First-principles data

Q: What does HSE06 on r2SCAN geometries give for an In atom (bonded to 5 O; 3.88 Å from the defect) at an O vacancy holding one H (charge +1; as H on metal; the missing O was bonded to 1 In and 2 Zn; nearest metals Zn at 1.9 Å, In at 1.9 Å, Zn at 2.4 Å, In at 3.4 Å and In at 3.5 Å) in amorphous In-Zn oxide (In:Zn = 2:1) (remark: such values missed their lab check, which had only other elements; a learned potential made the glass)?
A: The indium-115 quadrupolar coupling C_Q is -214 MHz.